Computed values

| Crystal | Space group | System | Method | DOS within ~0.2 eV of EF [states/eV per atom] |
|---|---|---|---|---|
| Y5RhPd4 | P4/mmm | (101) surface, 10.1 Å film | DFT-r2SCAN | 0.535 |